DFT results

beta-gallium oxide, Hᵢ, charge state +1 | DFT (r2SCAN) | distance from H to Ga (the 3rd nearest Ga): 2.47 Å | stretching force constant between H and Ga (the 3rd nearest Ga): 2.1 eV/Å² | distance from H to Ga (the 4th to 5th nearest Ga): 2.52 Å | stretching force constant between H and Ga (the 4th to 5th nearest Ga): 2.3 eV/Å²